Simulation summary

| crystal | space group | case | functional | computed largest energy gap near the Fermi level [eV] | computed highest occupied to lowest unoccupied eigenvalue gap [eV] |
|---|---|---|---|---|---|
| Al3PAs2 | P3m1 | neutral As-on-P antisite defect, 24-atom cell | HSE06@PBE | 1.980 | 1.980 |
| ordered Ge0.5Si0.5O2 | C2221 | - | PBE+D3 | 4.366 | 4.366 |